Relaxed structures from a DFT study of these cases:
- B on Si's site with added H near the interface of SiO2 on Si(001) (model 3)
- B on Si's site near the interface of SiO2 on Si(001) (model 3)

They can include metastable forms and reference structures, such as a clean host or a free molecule. Learned potentials proposed many of the starting structures, and made any amorphous part.

A periodic cell (BH6O69Si132, charge -1), relaxed in r2SCAN:
208
Lattice="10.8886 0 0 0 10.8886 0 0.5359 0.1607 30.0152" pbc="T T T"
O 2.813 8.188 0.158
O 8.319 2.7 0.254
Si 1.66 7.097 0.626
Si 3.933 9.309 0.644
Si 1.292 1.287 0.741
Si 4.408 4.108 0.656
Si 7.25 1.559 0.795
Si 9.432 3.77 0.849
Si 7.457 7.377 0.801
Si 9.149 9.103 0.779
Si 2.823 5.409 1.87
Si 2.834 0.027 1.992
Si 8.328 5.512 1.997
Si 0.102 8.203 1.998
Si 5.575 8.208 1.97
Si 5.681 2.768 2.08
Si 8.301 10.849 2.128
Si 0.039 2.613 2.197
Si 1.488 4.084 3.341
Si 4.217 6.762 3.298
Si 4.232 1.381 3.352
Si 6.989 4.153 3.435
Si 9.718 6.788 3.404
Si 1.468 9.563 3.383
Si 6.843 9.563 3.437
Si 9.629 1.274 3.557
Si 2.858 2.735 4.711
Si 5.563 5.468 4.749
Si 2.855 8.15 4.695
Si 8.282 8.164 4.721
Si 5.535 0.038 4.794
Si 8.294 2.737 4.82
Si 0.165 5.43 4.764
Si 0.146 10.844 4.843
Si 1.508 1.375 6.112
Si 4.21 4.091 6.096
Si 1.495 6.814 6.117
Si 6.931 6.82 6.116
Si 4.204 9.512 6.114
Si 9.634 9.494 6.143
Si 6.919 1.364 6.162
Si 9.681 4.1 6.15
Si 0.14 2.715 7.485
Si 5.564 2.744 7.475
Si 2.863 5.456 7.466
Si 8.317 5.491 7.495
Si 10.968 8.123 7.503
Si 5.612 8.2 7.502
Si 8.27 10.845 7.516
Si 2.842 10.88 7.461
Si 4.221 1.349 8.8
Si 9.652 1.346 8.837
Si 1.488 4.098 8.82
Si 6.945 4.103 8.818
Si 4.231 6.818 8.83
Si 1.459 9.521 8.807
Si 9.513 6.935 8.957
Si 7.066 9.392 8.969
Si 10.978 5.469 10.141
B 8.289 8.152 10.114
Si 5.596 10.878 10.141
Si 2.871 2.723 10.167
Si 8.288 2.729 10.192
Si 5.643 5.501 10.188
Si 2.839 8.183 10.174
Si 10.964 10.822 10.193
Si 9.465 9.336 11.329
Si 7.114 6.971 11.361
Si 1.494 1.333 11.498
Si 6.875 1.384 11.54
Si 4.263 4.104 11.517
Si 9.678 4.095 11.538
Si 1.489 6.768 11.51
Si 4.197 9.588 11.517
Si 5.628 8.208 12.747
Si 8.226 10.79 12.743
Si 11.057 2.702 12.843
Si 8.308 5.509 12.846
Si 10.908 8.098 12.764
Si 2.91 5.448 12.87
Si 2.843 10.925 12.929
Si 5.56 2.775 12.966
Si 9.596 1.277 14.016
Si 4.309 6.893 14.15
Si 1.402 9.429 14.074
Si 1.563 4.053 14.207
Si 6.879 9.527 14.223
Si 6.975 4.185 14.283
Si 9.661 6.792 14.297
Si 4.194 1.414 14.363
Si 10.882 10.742 15.361
Si 8.37 2.667 15.46
Si 2.813 8.168 15.454
Si 11.094 5.389 15.562
Si 5.766 5.756 15.623
Si 8.257 8.196 15.613
Si 3.042 2.976 15.743
Si 5.574 10.899 15.651
O 1.062 0.865 16.092
Si 10.096 3.633 16.732
Si 4.215 4.637 16.843
Si 1.789 6.567 16.845
Si 7.259 1.161 16.883
Si 3.986 9.619 16.85
Si 9.391 9.762 16.878
Si 0.811 2.006 17.212
O 2.325 2.608 17.236
Si 6.908 7.136 17.23
O 3.012 5.622 17.405
O 8.345 10.925 17.411
H 3.076 10.54 17.59
O 5.003 4.026 18.137
H 9.671 3.999 18.097
O 6.75 2.012 18.189
O 1.069 7.232 18.155
O 9.972 9.008 18.225
Si 5.363 8.53 18.352
O 11.189 1.23 18.543
Si 6.305 3.414 18.858
O 7.55 4.464 18.903
O 9.561 6.437 18.931
Si 10.614 7.683 18.915
Si 7.98 6.032 19.106
O 5.972 9.813 19.218
O 4.761 7.513 19.514
Si 10.911 1.228 20.125
O 5.846 3.115 20.368
O 11.049 8.111 20.42
O 9.323 1.164 20.499
O 4.662 0.782 20.747
O 0.66 2.584 20.7
O 7.723 6.326 20.707
Si 5.645 10.391 20.699
O 0.692 10.76 20.73
O 3.257 2.952 21.009
Si 4.561 7.659 21.117
Si 4.723 2.333 21.214
O 1.589 4.949 21.416
Si 10.93 9.416 21.365
O 7.032 10.874 21.355
O 3.039 7.248 21.481
O 4.914 9.194 21.526
Si 8.591 0.227 21.611
Si 1.786 3.329 21.574
O 9.347 9.684 21.619
O 5.52 6.679 21.968
Si 7.017 6.108 22.153
Si 2.335 6.062 22.322
O 6.985 4.549 22.623
O 5.219 2.509 22.751
O 0.778 9.149 22.771
O 8.749 0.921 23.056
O 1.544 2.809 23.084
O 3.479 5.239 23.122
O 1.35 6.687 23.435
O 7.723 6.95 23.351
Si 6.211 3.488 23.583
H 1.997 3.229 23.823
Si 0.667 8.056 23.951
O 10.024 7.733 24.269
O 7.223 2.552 24.427
Si 8.097 1.192 24.5
O 5.345 4.338 24.659
Si 3.93 5.106 24.658
Si 8.581 7.205 24.699
O 7.183 10.797 24.934
O 2.754 4.201 25.326
O 4.063 6.56 25.335
O 1.367 8.622 25.275
O 9.327 1.428 25.524
O 8.72 5.804 25.518
O 7.946 8.353 25.662
O 5.432 8.825 25.743
Si 6.882 9.548 25.935
H 2.834 10.588 25.886
O 0.763 2.683 26.175
Si 4.542 7.648 26.438
Si 2.139 9.425 26.447
Si 2.042 3.56 26.631
Si 10.158 2.225 26.652
O 9.354 3.6 26.986
Si 8.973 5.182 26.996
O 3.236 8.376 27.064
O 3.129 2.608 27.349
O 5.301 4.141 27.429
O 6.937 10.17 27.436
O 5.4 6.822 27.548
O 1.638 4.775 27.606
O 1.078 9.941 27.557
O 10.194 6.019 27.688
O 5.383 1.432 27.751
O 7.608 5.36 27.836
O 10.348 1.177 27.88
Si 4.581 2.808 28.031
Si 6.026 5.435 28.117
Si 6.157 0.215 28.511
Si 0.578 5.52 28.573
Si 11.025 10.761 28.59
O 9.921 9.745 29.212
O 1.372 6.719 29.308
O 5.098 10.173 29.309
H 7.712 7.303 29.379
O 7.216 0.912 29.503
O 4.431 3.104 29.615
O 10.896 4.437 29.616
O 5.77 5.346 29.719
H 2.359 2.404 29.781
O 0.984 0.347 29.874

A periodic cell (BH6O69Si132, net moment 1 μB), relaxed in r2SCAN:
208
Lattice="10.8886 0 0 0 10.8886 0 0.5359 0.1607 30.0152" pbc="T T T"
O 2.814 8.188 0.16
O 8.324 2.697 0.257
Si 4.409 4.107 0.639
Si 1.66 7.096 0.612
Si 3.936 9.309 0.633
Si 1.29 1.281 0.725
Si 7.252 1.556 0.782
Si 9.437 3.77 0.84
Si 7.456 7.372 0.789
Si 9.146 9.101 0.763
Si 2.825 5.409 1.865
Si 2.834 0.027 1.985
Si 8.327 5.51 1.992
Si 0.099 8.203 1.991
Si 5.577 8.205 1.964
Si 5.68 2.766 2.072
Si 8.304 10.846 2.123
Si 0.047 2.612 2.19
Si 4.233 1.379 3.341
Si 1.491 4.084 3.333
Si 4.216 6.762 3.287
Si 6.987 4.151 3.424
Si 9.718 6.787 3.394
Si 1.468 9.562 3.369
Si 6.844 9.561 3.427
Si 9.632 1.275 3.543
Si 2.859 2.734 4.708
Si 5.563 5.469 4.746
Si 2.856 8.149 4.692
Si 8.283 8.163 4.719
Si 5.537 0.037 4.789
Si 8.294 2.736 4.817
Si 0.166 5.43 4.76
Si 0.147 10.841 4.839
Si 1.507 1.373 6.103
Si 4.211 4.09 6.086
Si 9.681 4.101 6.142
Si 1.495 6.814 6.109
Si 6.931 6.819 6.108
Si 4.205 9.512 6.106
Si 9.635 9.494 6.134
Si 6.921 1.361 6.154
Si 0.14 2.714 7.486
Si 5.565 2.743 7.476
Si 2.863 5.455 7.468
Si 8.318 5.49 7.497
Si 10.971 8.123 7.506
Si 5.612 8.198 7.505
Si 8.271 10.844 7.52
Si 2.844 10.879 7.463
Si 9.652 1.346 8.833
Si 4.221 1.35 8.796
Si 1.489 4.098 8.816
Si 6.944 4.104 8.813
Si 4.231 6.817 8.825
Si 1.461 9.522 8.804
Si 9.511 6.937 8.952
Si 7.067 9.39 8.965
Si 10.98 5.469 10.146
B 8.289 8.15 10.125
Si 5.596 10.878 10.147
Si 2.873 2.723 10.173
Si 8.288 2.729 10.2
Si 5.644 5.501 10.197
Si 2.84 8.182 10.183
Si 10.964 10.822 10.201
Si 9.464 9.337 11.332
Si 7.112 6.972 11.364
Si 1.494 1.334 11.498
Si 6.871 1.387 11.541
Si 4.263 4.105 11.519
Si 9.676 4.099 11.538
Si 1.488 6.769 11.512
Si 4.197 9.589 11.518
Si 10.907 8.1 12.776
Si 5.628 8.208 12.76
Si 8.224 10.79 12.752
Si 11.057 2.703 12.854
Si 2.91 5.448 12.882
Si 8.308 5.509 12.859
Si 2.843 10.926 12.939
Si 5.559 2.777 12.978
Si 9.592 1.281 14.019
Si 1.403 9.431 14.079
Si 1.562 4.054 14.215
Si 4.307 6.892 14.158
Si 6.88 9.529 14.232
Si 6.973 4.188 14.292
Si 9.66 6.794 14.307
Si 4.192 1.415 14.369
Si 10.88 10.745 15.368
Si 8.372 2.669 15.472
Si 2.812 8.17 15.464
Si 11.093 5.389 15.574
Si 5.766 5.76 15.636
Si 8.257 8.199 15.625
Si 5.572 10.901 15.66
Si 3.042 2.978 15.757
O 1.058 0.881 16.079
Si 10.094 3.635 16.746
Si 7.257 1.163 16.895
Si 4.215 4.639 16.858
Si 1.787 6.57 16.858
Si 3.985 9.622 16.857
Si 9.393 9.765 16.892
Si 0.809 2.004 17.221
O 2.324 2.606 17.242
Si 6.909 7.138 17.241
O 3.011 5.624 17.409
O 8.343 10.927 17.413
H 3.071 10.547 17.585
O 5.005 4.028 18.146
H 9.666 4.004 18.107
O 6.747 2.016 18.192
O 1.068 7.238 18.161
O 9.973 9.01 18.232
Si 5.362 8.534 18.363
O 11.184 1.211 18.537
Si 6.306 3.416 18.871
O 7.551 4.466 18.901
O 9.561 6.441 18.93
Si 10.614 7.686 18.929
Si 7.983 6.031 19.118
O 5.969 9.82 19.217
O 4.759 7.514 19.514
Si 10.915 1.224 20.126
O 5.85 3.116 20.378
O 11.048 8.113 20.43
O 9.327 1.165 20.498
O 0.67 2.588 20.674
O 7.725 6.326 20.713
Si 5.647 10.394 20.704
O 0.698 10.76 20.733
O 4.664 0.785 20.75
O 3.261 2.956 21.011
Si 4.56 7.659 21.121
Si 4.723 2.334 21.224
O 1.589 4.952 21.407
Si 10.935 9.42 21.377
O 7.037 10.875 21.351
O 3.037 7.251 21.479
O 4.918 9.193 21.526
Si 8.594 0.231 21.615
Si 1.785 3.332 21.565
O 9.353 9.69 21.629
O 5.518 6.675 21.965
Si 7.014 6.106 22.159
Si 2.333 6.062 22.318
O 6.986 4.547 22.626
O 5.22 2.507 22.759
O 0.786 9.152 22.78
O 8.746 0.934 23.056
O 1.528 2.809 23.071
O 3.478 5.238 23.115
O 1.35 6.684 23.434
O 7.716 6.952 23.354
Si 6.211 3.489 23.59
H 1.983 3.223 23.812
Si 0.668 8.052 23.953
O 10.023 7.731 24.263
O 7.221 2.555 24.439
Si 8.095 1.194 24.501
O 5.343 4.342 24.661
Si 3.927 5.107 24.651
Si 8.582 7.204 24.697
O 7.183 10.796 24.93
O 2.752 4.2 25.32
O 4.056 6.56 25.333
O 1.361 8.609 25.286
O 9.323 1.423 25.53
O 8.72 5.802 25.516
O 7.95 8.351 25.664
O 5.434 8.823 25.737
Si 6.884 9.545 25.926
H 2.829 10.586 25.875
O 0.762 2.68 26.17
Si 4.542 7.648 26.431
Si 2.142 9.422 26.443
Si 10.158 2.224 26.649
Si 2.042 3.557 26.621
O 9.358 3.6 26.991
Si 8.973 5.18 26.991
O 3.242 8.38 27.066
O 3.128 2.605 27.344
O 5.302 4.139 27.427
O 6.938 10.165 27.432
O 5.4 6.823 27.544
O 1.64 4.769 27.603
O 1.089 9.942 27.563
O 10.192 6.019 27.688
O 5.385 1.433 27.75
O 7.611 5.359 27.838
O 10.353 1.181 27.884
Si 4.579 2.807 28.021
Si 6.027 5.436 28.107
Si 6.16 0.213 28.499
Si 0.58 5.519 28.561
Si 11.025 10.759 28.582
O 9.917 9.741 29.202
O 1.375 6.719 29.3
O 5.102 10.175 29.307
H 7.708 7.296 29.37
O 7.219 0.907 29.499
O 4.425 3.102 29.61
O 10.903 4.444 29.619
O 5.771 5.348 29.714
H 2.354 2.391 29.757
O 0.967 0.334 29.887

A periodic cell (BH6O69Si132, charge +1), relaxed in r2SCAN:
208
Lattice="10.8886 0 0 0 10.8886 0 0.5359 0.1607 30.0152" pbc="T T T"
O 2.816 8.187 0.162
O 8.33 2.694 0.258
Si 4.411 4.105 0.625
Si 1.66 7.094 0.598
Si 3.939 9.308 0.621
Si 1.289 1.274 0.709
Si 9.145 9.097 0.747
Si 7.255 1.553 0.767
Si 9.445 3.768 0.828
Si 7.456 7.365 0.776
Si 2.829 5.408 1.862
Si 2.835 0.026 1.979
Si 8.328 5.507 1.987
Si 0.098 8.203 1.985
Si 5.581 8.2 1.958
Si 5.681 2.763 2.065
Si 8.308 10.841 2.117
Si 0.058 2.611 2.184
Si 4.236 1.376 3.33
Si 1.495 4.084 3.325
Si 4.218 6.761 3.276
Si 6.988 4.147 3.412
Si 9.721 6.785 3.384
Si 1.47 9.559 3.357
Si 6.848 9.558 3.417
Si 9.636 1.275 3.529
Si 2.863 2.731 4.705
Si 5.566 5.468 4.743
Si 2.859 8.148 4.691
Si 8.287 8.16 4.718
Si 5.54 0.034 4.785
Si 8.296 2.734 4.814
Si 0.169 5.428 4.757
Si 0.15 10.837 4.835
Si 1.509 1.37 6.095
Si 6.924 1.357 6.146
Si 4.214 4.089 6.077
Si 9.683 4.1 6.134
Si 1.497 6.812 6.102
Si 6.933 6.817 6.101
Si 4.209 9.51 6.099
Si 9.639 9.492 6.127
Si 0.142 2.711 7.487
Si 5.569 2.74 7.477
Si 2.866 5.451 7.469
Si 8.32 5.488 7.499
Si 10.976 8.121 7.509
Si 5.615 8.195 7.507
Si 8.274 10.84 7.522
Si 2.848 10.876 7.464
Si 9.653 1.346 8.828
Si 4.222 1.35 8.792
Si 1.49 4.096 8.812
Si 6.944 4.103 8.809
Si 4.231 6.816 8.821
Si 1.463 9.522 8.801
Si 9.51 6.939 8.947
Si 7.069 9.387 8.961
Si 10.982 5.467 10.15
B 8.292 8.147 10.134
Si 2.875 2.722 10.178
Si 8.289 2.727 10.207
Si 5.646 5.5 10.203
Si 2.842 8.18 10.191
Si 10.966 10.82 10.208
Si 5.598 10.877 10.152
Si 9.463 9.339 11.333
Si 7.111 6.972 11.366
Si 1.493 1.335 11.496
Si 6.868 1.39 11.541
Si 4.262 4.106 11.519
Si 9.673 4.102 11.538
Si 1.486 6.769 11.513
Si 4.196 9.589 11.518
Si 10.907 8.101 12.786
Si 5.628 8.208 12.773
Si 8.223 10.79 12.76
Si 11.058 2.702 12.864
Si 2.908 5.447 12.891
Si 8.307 5.509 12.871
Si 2.842 10.927 12.947
Si 5.558 2.779 12.989
Si 9.585 1.287 14.021
Si 1.402 9.435 14.082
Si 1.558 4.056 14.221
Si 4.302 6.893 14.165
Si 6.878 9.532 14.239
Si 6.97 4.191 14.301
Si 9.657 6.797 14.314
Si 4.189 1.417 14.373
Si 10.876 10.748 15.377
Si 8.371 2.671 15.486
Si 2.809 8.174 15.475
Si 11.091 5.39 15.586
Si 5.764 5.766 15.648
Si 8.255 8.202 15.637
Si 5.569 10.904 15.67
Si 3.041 2.981 15.768
O 1.052 0.897 16.068
Si 10.092 3.639 16.76
Si 7.252 1.166 16.907
Si 4.213 4.643 16.871
Si 1.783 6.574 16.871
Si 3.982 9.626 16.865
Si 9.392 9.768 16.907
Si 0.807 2.003 17.231
O 2.322 2.607 17.247
Si 6.908 7.14 17.25
O 3.007 5.628 17.413
O 8.339 10.929 17.417
H 3.062 10.553 17.582
H 9.664 4.008 18.12
O 6.742 2.019 18.198
O 5.004 4.03 18.152
O 1.065 7.244 18.167
O 9.973 9.012 18.24
Si 5.36 8.54 18.375
O 11.18 1.198 18.533
Si 6.305 3.419 18.883
O 7.55 4.468 18.896
O 9.559 6.443 18.928
Si 10.612 7.688 18.943
Si 7.984 6.031 19.127
O 5.965 9.829 19.217
O 4.759 7.515 19.517
Si 10.916 1.222 20.128
O 5.852 3.122 20.387
O 11.046 8.114 20.44
O 9.328 1.165 20.497
O 0.674 2.591 20.656
O 7.723 6.326 20.715
Si 5.646 10.399 20.711
O 0.701 10.76 20.735
O 4.666 0.791 20.753
O 3.262 2.962 21.008
Si 4.558 7.662 21.128
Si 4.721 2.339 21.232
O 1.587 4.954 21.403
Si 10.938 9.423 21.387
O 7.039 10.875 21.352
O 3.035 7.253 21.478
O 4.916 9.196 21.525
Si 8.596 0.235 21.619
Si 1.783 3.334 21.559
O 9.356 9.695 21.637
O 5.519 6.678 21.967
Si 7.013 6.106 22.165
Si 2.331 6.062 22.318
O 6.986 4.548 22.629
O 5.216 2.512 22.767
O 0.791 9.153 22.787
O 8.746 0.944 23.056
O 1.52 2.805 23.06
O 3.479 5.238 23.111
O 1.352 6.683 23.436
O 7.721 6.955 23.353
Si 6.211 3.492 23.595
H 1.979 3.21 23.803
Si 0.671 8.05 23.958
O 10.027 7.729 24.268
O 7.218 2.558 24.446
Si 8.091 1.196 24.501
Si 3.925 5.107 24.648
O 5.346 4.351 24.665
Si 8.585 7.205 24.697
O 7.18 10.795 24.924
O 2.754 4.191 25.312
O 4.044 6.558 25.338
O 1.364 8.605 25.292
O 9.316 1.418 25.536
O 8.718 5.8 25.515
O 7.951 8.349 25.665
O 5.434 8.819 25.729
Si 6.883 9.541 25.916
H 2.83 10.591 25.872
O 0.76 2.675 26.164
Si 4.54 7.649 26.426
Si 2.147 9.425 26.441
Si 10.157 2.223 26.645
Si 2.04 3.553 26.61
O 9.361 3.6 26.996
Si 8.97 5.178 26.987
O 3.248 8.388 27.072
O 3.121 2.603 27.345
O 5.297 4.14 27.427
O 6.936 10.162 27.425
O 5.4 6.825 27.543
O 1.638 4.768 27.592
O 1.098 9.944 27.568
O 5.384 1.434 27.748
O 10.185 6.021 27.693
O 7.61 5.355 27.84
O 10.355 1.185 27.889
Si 4.574 2.806 28.013
Si 6.026 5.437 28.097
Si 6.162 0.213 28.485
Si 0.581 5.518 28.547
Si 11.024 10.759 28.574
O 9.913 9.736 29.192
O 1.378 6.717 29.293
O 5.105 10.178 29.305
H 7.706 7.286 29.359
O 7.222 0.903 29.492
O 4.421 3.098 29.608
O 10.915 4.446 29.62
H 2.351 2.375 29.734
O 5.77 5.349 29.711
O 0.951 0.323 29.899

A periodic cell (BH6O69Si132, charge -1), relaxed in HSE06:
208
Lattice="10.8886 0 0 0 10.8886 0 0.5359 0.1607 30.0152" pbc="T T T"
O 2.823 8.182 0.191
O 8.319 2.702 0.29
Si 4.419 4.117 0.671
Si 1.672 7.091 0.653
Si 3.941 9.303 0.674
Si 1.3 1.278 0.761
Si 7.253 1.558 0.818
Si 7.472 7.378 0.839
Si 9.163 9.108 0.805
Si 9.433 3.769 0.879
Si 2.838 5.413 1.896
Si 2.831 0.014 2.018
Si 8.334 5.509 2.03
Si 0.109 8.198 2.021
Si 5.583 8.206 1.997
Si 5.681 2.767 2.096
Si 8.306 10.849 2.15
Si 0.046 2.607 2.214
Si 4.224 6.763 3.323
Si 4.231 1.378 3.366
Si 1.496 4.081 3.355
Si 9.724 6.787 3.426
Si 1.471 9.555 3.408
Si 6.987 4.15 3.454
Si 6.849 9.563 3.455
Si 9.634 1.273 3.575
Si 2.861 2.733 4.723
Si 2.86 8.147 4.713
Si 8.286 8.163 4.734
Si 5.538 0.039 4.805
Si 8.296 2.735 4.832
Si 0.173 5.427 4.777
Si 5.566 5.466 4.767
Si 0.148 10.841 4.858
Si 1.51 1.374 6.122
Si 4.211 4.088 6.106
Si 1.499 6.811 6.129
Si 6.935 6.819 6.126
Si 4.207 9.512 6.125
Si 6.922 1.362 6.171
Si 9.684 4.1 6.158
Si 9.635 9.492 6.153
Si 0.141 2.713 7.49
Si 5.566 2.743 7.479
Si 2.865 5.453 7.474
Si 8.321 5.49 7.499
Si 10.97 8.121 7.507
Si 5.615 8.199 7.508
Si 8.271 10.844 7.522
Si 2.844 10.879 7.466
Si 4.224 1.348 8.8
Si 9.652 1.345 8.838
Si 1.488 4.098 8.822
Si 6.946 4.102 8.818
Si 4.232 6.818 8.831
Si 1.46 9.52 8.806
Si 9.513 6.936 8.958
Si 7.069 9.39 8.971
Si 10.978 5.472 10.137
B 8.29 8.151 10.109
Si 5.599 10.877 10.138
Si 2.872 2.722 10.161
Si 8.287 2.727 10.188
Si 5.645 5.501 10.183
Si 2.838 8.182 10.171
Si 10.963 10.82 10.188
Si 9.464 9.334 11.319
Si 7.115 6.973 11.35
Si 1.495 1.331 11.486
Si 6.874 1.383 11.536
Si 4.263 4.104 11.506
Si 9.675 4.097 11.527
Si 1.488 6.769 11.506
Si 4.196 9.589 11.507
Si 5.626 8.207 12.73
Si 8.227 10.786 12.731
Si 11.056 2.703 12.822
Si 8.305 5.51 12.83
Si 10.906 8.102 12.754
Si 2.912 5.448 12.857
Si 2.842 10.925 12.916
Si 5.556 2.775 12.954
Si 9.6 1.279 13.993
Si 4.309 6.894 14.133
Si 1.402 9.434 14.062
Si 1.561 4.051 14.183
Si 6.873 9.524 14.204
Si 4.189 1.413 14.348
Si 6.97 4.189 14.263
Si 9.653 6.793 14.278
Si 10.873 10.742 15.343
Si 8.368 2.668 15.424
Si 2.814 8.168 15.436
Si 11.093 5.39 15.527
Si 5.761 5.757 15.607
Si 8.237 8.185 15.595
Si 5.572 10.898 15.629
Si 3.029 2.974 15.722
O 1.037 0.846 16.114
Si 10.088 3.639 16.69
Si 4.206 4.635 16.817
Si 1.783 6.563 16.817
Si 3.991 9.616 16.832
Si 9.373 9.755 16.841
Si 7.258 1.166 16.85
Si 0.796 2.016 17.201
O 2.31 2.609 17.208
Si 6.898 7.13 17.224
O 3.004 5.619 17.373
O 8.338 10.926 17.372
H 3.082 10.54 17.564
H 9.647 4.025 18.044
O 6.751 2.025 18.148
O 5.004 4.028 18.105
O 1.052 7.222 18.12
O 9.964 8.999 18.179
Si 5.358 8.531 18.346
O 11.172 1.288 18.554
Si 6.299 3.415 18.832
O 7.541 4.464 18.893
O 9.551 6.446 18.923
Si 10.606 7.687 18.884
Si 7.976 6.029 19.102
O 5.961 9.813 19.21
O 4.76 7.52 19.513
Si 10.904 1.254 20.134
O 5.828 3.107 20.334
O 11.051 8.135 20.377
O 9.32 1.187 20.519
O 4.658 0.78 20.74
O 0.653 2.598 20.73
O 7.731 6.312 20.706
Si 5.643 10.392 20.69
O 0.685 10.777 20.712
O 3.251 2.947 21.013
Si 4.571 7.664 21.116
Si 4.718 2.331 21.199
Si 10.926 9.428 21.334
O 7.032 10.875 21.337
O 1.598 4.951 21.442
O 3.055 7.243 21.484
O 4.915 9.199 21.521
Si 8.586 0.227 21.608
Si 1.79 3.332 21.594
O 9.345 9.688 21.587
O 5.542 6.699 21.966
Si 7.03 6.111 22.155
Si 2.343 6.072 22.336
O 6.973 4.556 22.628
O 5.226 2.51 22.728
O 0.767 9.156 22.74
O 8.738 0.886 23.067
O 1.561 2.808 23.101
O 3.481 5.255 23.143
O 1.356 6.713 23.434
O 7.751 6.938 23.352
Si 6.205 3.482 23.575
H 1.996 3.237 23.841
Si 0.67 8.084 23.938
O 10.035 7.758 24.278
O 7.221 2.546 24.407
Si 8.095 1.19 24.505
O 5.33 4.307 24.66
Si 3.932 5.1 24.673
Si 8.597 7.217 24.704
O 7.18 10.809 24.968
O 1.379 8.673 25.244
O 2.747 4.213 25.346
O 4.092 6.548 25.352
O 9.328 1.45 25.516
O 8.75 5.827 25.536
O 7.946 8.364 25.655
O 5.437 8.821 25.772
H 2.854 10.606 25.922
Si 6.882 9.552 25.955
O 0.77 2.682 26.194
Si 2.143 9.435 26.447
Si 4.545 7.642 26.454
Si 2.045 3.562 26.649
Si 10.16 2.229 26.654
O 9.364 3.608 26.989
Si 8.986 5.191 27.008
O 3.224 8.365 27.051
O 3.142 2.62 27.36
O 5.325 4.135 27.448
O 6.93 10.17 27.458
O 1.634 4.764 27.633
O 5.391 6.817 27.571
O 1.073 9.934 27.555
O 10.203 6.015 27.717
O 5.379 1.431 27.791
O 7.615 5.375 27.834
O 10.34 1.164 27.868
Si 4.588 2.814 28.051
Si 6.036 5.435 28.131
Si 6.16 0.214 28.54
Si 0.583 5.513 28.603
Si 11.029 10.762 28.59
O 9.94 9.749 29.24
O 1.387 6.701 29.341
O 5.111 10.173 29.348
H 7.73 7.294 29.42
O 7.22 0.912 29.528
O 4.425 3.128 29.628
O 10.894 4.442 29.65
O 5.791 5.344 29.733
H 2.404 2.401 29.832
O 0.998 0.369 29.856
